Calculated properties

La-Ag-Ga compound LaAg3Ga3 in P2_1/m by r²SCAN => mean net atomic charge of La from Bader analysis 1.52 e, mean net atomic charge of Ag from Bader analysis -0.38 e, mean net atomic charge of Ga from Bader analysis -0.13 e
Zr4CTe5 in C2/m by r²SCAN+rVV10 => imaginary part of the interband dielectric function at 0.5 eV 25, imaginary part of the interband dielectric function at 0.75 eV 22, imaginary part of the interband dielectric function at 1 eV 12, imaginary part of the interband dielectric function at 1.25 eV 9.7, imaginary part of the interband dielectric function at 1.5 eV 7.9, imaginary part of the interband dielectric function at 2 eV 10
NbFe4In in F-43m by r²SCAN => mean net atomic charge of Nb from Bader analysis 0.90 e, mean net atomic charge of Fe from Bader analysis -0.25 e, mean net atomic charge of In from Bader analysis 0.11 e
barium niobium arsenide Ba3NbAs4 in Pnma by r²SCAN+rVV10 => electronic density of states at the Fermi level N(EF) 0.13 per eV per atom
Sm-Ru compound Sm3Ru in Pnma by r²SCAN => imaginary part of the interband dielectric function at 0.5 eV 74, imaginary part of the interband dielectric function at 0.75 eV 54, imaginary part of the interband dielectric function at 1 eV 42, imaginary part of the interband dielectric function at 1.25 eV 29, imaginary part of the interband dielectric function at 1.5 eV 26, imaginary part of the interband dielectric function at 2 eV 23
Hf-Zr-V compound Hf2ZrV9 in R-3m by r²SCAN => unsigned quadrupole coupling constant (QCC) of Zr 33.0 MHz, highest-frequency Zr NQR line 9.88 MHz
magnesium chromium oxide MgCrO3 in P-1 by r²SCAN+U => shortest Cr–O distance 1.81 angstrom, shortest Mg–O distance 2.02 angstrom
YRhTeO6 in P-31c by r²SCAN shifted to the HSE06 gap => refractive index n (λ → ∞) 2.06, electronic contribution to the dielectric constant 4.24, 589 nm refractive index 2.11, long-wavelength refractive-index anisotropy 0.150, 589 nm birefringence 0.170, νd 29
actinium iron cobalt boride AcFeCoB2 in I-4m2 by r²SCAN => ρλ product along the least favorable axis 30.3 ×10⁻¹⁶ Ω m², spin polarization P of the electric current 43 %
Y-Co-Ni compound Y2Co5Ni12 in R-3m by r²SCAN => enthalpy of formation -0.15 eV/atom
Mn12O17F7 in P1 by r²SCAN+U => magnetic moment 1.19 μ_B/atom
PuAsOSe2 in Pccm by r²SCAN => mean net atomic charge of Pu from Bader analysis 2.09 e, mean net atomic charge of As from Bader analysis 0.53 e, mean net atomic charge of O from Bader analysis -1.29 e, mean net atomic charge of Se from Bader analysis -0.66 e
Y6MgSi2Se14 in P3 by r²SCAN => average Bader volume of Y 15.5 Å^3, average Bader volume of Mg 5.7 Å^3, average Bader volume of Si 7.8 Å^3, average Bader volume of Se 31.3 Å^3
silver lead bromide AgPb5Br12 in C2/m by r²SCAN+rVV10 => Ag-site μ_spin magnitude (incl. SOC) 0.31 Bohr magnetons
Y-Ag-Au compound YAgAu in Cmcm by r²SCAN => small-sphere absorption in water over the 400–700 nm range 18 μm²/μm³, small-sphere absorption in water over the 700–1350 nm range 6.2 μm²/μm³
niobium boride Nb2B in I4/mcm by r²SCAN => principal EFG component Vzz at the Nb site 5.50 ×10²¹ V/m², electric field gradient asymmetry η at the niobium nucleus 0.22, unsigned quadrupole coupling constant (QCC) of Nb 42.6 MHz, highest-frequency Nb NQR line 7.07 MHz, principal EFG component Vzz at the B site 1.38 ×10²¹ V/m², electric field gradient asymmetry η at the boron nucleus 0.00
Hf-Cr-Al compound Hf6CrAl2 in P-62m by r²SCAN => ρλ product along the least favorable axis 49.1 ×10⁻¹⁶ Ω m²
magnesium cadmium zinc selenide Mg2CdZn2Se5 in Imm2 by r²SCAN+rVV10 => average Bader volume of Mg 6.7 Å^3, average Bader volume of Cd 21.6 Å^3, average Bader volume of Zn 14.8 Å^3, average Bader volume of Se 37.0 Å^3
C15H12N4O4S in P-1 by r²SCAN+rVV10 => principal EFG component Vzz at the S site 17.3 ×10²¹ V/m², electric field gradient asymmetry η at the sulfur nucleus 0.75, unsigned quadrupole coupling constant (QCC) of S 29.1 MHz, highest-frequency S NQR line 15.8 MHz
Sc-Zn compound Sc2Zn7 in Cmcm by r²SCAN => shortest Zn–Zn distance 2.49 angstrom, shortest Sc–Zn distance 2.93 angstrom
potassium magnesium manganese fluoride K3Mg2MnF9 in P-3m1 by r²SCAN+U => m(Mn) 4.25 Bohr magnetons
Cu-Ag-Zn-Ga compound CuAg2ZnGa in Imm2 by r²SCAN => average Bader volume of Cu 13.7 Å^3, average Bader volume of Ag 17.4 Å^3, average Bader volume of Zn 13.8 Å^3, average Bader volume of Ga 15.3 Å^3
Na3SmMn3O3(AsO4)3 in P6_3/m by r²SCAN+U (remark: 4f levels left out) => formation energy relative to the convex hull 0.0 meV atom⁻¹, ρ_calc 4.39 g/cm^3, M_tot (excl. 4f) 12.00 μB per formula unit
potassium osmium bromide KOsBr6 in C2/c by r²SCAN+rVV10 shifted to the HSE06 gap => RI (589 nm, ⊥ bc plane) 2.80, RI at 589 nm (along b) 2.71, index of refraction for c-polarized light (589 nm) 3.09